Calculated properties

MACE-MPA-0 (machine-learned potential) predicts that InGa4N3Bi2 (R3m) has an enthalpy of formation of -0.03 eV per atom.